Task: estimate the r2SCAN, Reuss's bound at 300 K result for orthorhombic cobalt dioxide (CoO2) in Pnnm.
Answer: bulk modulus (Reuss bound) at room temperature calculated with r²SCAN 222.7 GPa